DFT results

Calculations on trigonal W3MoTe2Se6 in P3m1, No. 156 with r²SCAN+rVV10 shifted to the HSE06 gap yield a calculated offset of the absorption onset above the band gap of 0.57 eV, an energy at which direct absorption first reaches 10 per micrometre of 1.81 eV, a linear absorption coefficient (direct transitions, 589 nm) of 14 per μm and an ideal PCE at 0.5 μm absorber thickness (direct transitions only) of 17.5 %.
Calculations on tetragonal Tl2HgSnTe4 in I-42m, No. 121 with r²SCAN+rVV10 shifted to the HSE06 gap yield a calculated offset of the absorption onset above the band gap of 0.56 eV, an energy at which direct absorption first reaches 10 per micrometre of 1.63 eV, a linear absorption coefficient (direct transitions, 589 nm) of 27 per μm and an ideal PCE at 0.5 μm absorber thickness (direct transitions only) of 8.5 %.
Calculations on orthorhombic La4CrOSe6 in Pmn21, No. 31 with r²SCAN shifted to the HSE06 gap yield a calculated offset of the absorption onset above the band gap of 0.18 eV, an energy at which direct absorption first reaches 10 per micrometre of 3.04 eV, a linear absorption coefficient (direct transitions, 589 nm) of 0.033 per μm and an ideal PCE at 0.5 μm absorber thickness (direct transitions only) of 11.3 %.
Calculations on monoclinic Sm2TbYN4 in P2/m, No. 10 with r²SCAN shifted to the HSE06 gap (remark: 4f levels left out) yield a calculated offset of the absorption onset above the band gap of 0.21 eV, an energy at which direct absorption first reaches 10 per micrometre of 1.13 eV, a linear absorption coefficient (direct transitions, 589 nm) of 22 per μm and an ideal PCE at 0.5 μm absorber thickness (direct transitions only) of 22.5 %.
Calculations on monoclinic KVMo2O8 in C2/c, No. 15 with r²SCAN+U shifted to the HSE06 gap yield a calculated offset of the absorption onset above the band gap of 0.07 eV, an energy at which direct absorption first reaches 10 per micrometre of 2.82 eV, a linear absorption coefficient (direct transitions, 589 nm) of 0.00 per μm and an ideal PCE at 0.5 μm absorber thickness (direct transitions only) of 7.1 %.
With r²SCAN+rVV10 shifted to the HSE06 gap, we obtain for NaOsBr5 in C2/c a calculated offset of the absorption onset above the band gap of 0.08 eV, an energy at which direct absorption first reaches 10 per micrometre of 1.55 eV, a linear absorption coefficient (direct transitions, 589 nm) of 8.3 per μm and an ideal PCE at 0.5 μm absorber thickness (direct transitions only) of 31.2 %.
Calculations on monoclinic Bi4MgS7 in Cm, No. 8 with r²SCAN shifted to the HSE06 gap + SOC yield a calculated offset of the absorption onset above the band gap of 0.08 eV, an energy at which direct absorption first reaches 10 per micrometre of 1.80 eV, a linear absorption coefficient (direct transitions, 589 nm) of 21 per μm and an ideal PCE at 0.5 μm absorber thickness (direct transitions only) of 28.0 %.
With r²SCAN shifted to the HSE06 gap, we obtain for rhombohedral Na3Cr3SnS8 in R-3m, No. 166 a calculated offset of the absorption onset above the band gap of 0.09 eV, an energy at which direct absorption first reaches 10 per micrometre of 2.82 eV, a linear absorption coefficient (direct transitions, 589 nm) of 0.43 per μm and an ideal PCE at 0.5 μm absorber thickness (direct transitions only) of 17.9 %.
Calculations on rhombohedral Tl4Y3NpS8 in R-3m, No. 166 with r²SCAN+rVV10 shifted to the HSE06 gap yield a calculated offset of the absorption onset above the band gap of 0.19 eV, an energy at which direct absorption first reaches 10 per micrometre of 2.90 eV, a linear absorption coefficient (direct transitions, 589 nm) of 0.022 per μm and an ideal PCE at 0.5 μm absorber thickness (direct transitions only) of 16.2 %.
With r²SCAN+rVV10 shifted to the HSE06 gap, we obtain for RbAgThTe3 in Cmcm a calculated offset of the absorption onset above the band gap of 0.33 eV, an energy at which direct absorption first reaches 10 per micrometre of 2.86 eV, a linear absorption coefficient (direct transitions, 589 nm) of 0.89 per μm and an ideal PCE at 0.5 μm absorber thickness (direct transitions only) of 17.9 %.
With r²SCAN shifted to the HSE06 gap, we obtain for orthorhombic AgAlSeS in I212121, No. 24 a calculated offset of the absorption onset above the band gap of 0.20 eV, an energy at which direct absorption first reaches 10 per micrometre of 4.12 eV, a linear absorption coefficient (direct transitions, 589 nm) of 0.00 per μm and an ideal PCE at 0.5 μm absorber thickness (direct transitions only) of 5.9 %.
With r²SCAN+U shifted to the HSE06 gap, we obtain for triclinic AlTiO3 in P1, No. 1 a calculated offset of the absorption onset above the band gap of 0.07 eV, an energy at which direct absorption first reaches 10 per micrometre of 2.83 eV, a linear absorption coefficient (direct transitions, 589 nm) of 0.00 per μm and an ideal PCE at 0.5 μm absorber thickness (direct transitions only) of 14.4 %.